{"formula": "zinc-blende Ge0.5Si0.5", "sg": "F-43m, No. 216", "case": "C substitutional on Ge (CGe)", "xc": "HSE06", "only stable charge state q [e]": 0.00}